Simulation summary

ordered TiS0.5Se1.5 (Cm) by rVV10 -> average volume per atom 22 Å³/atom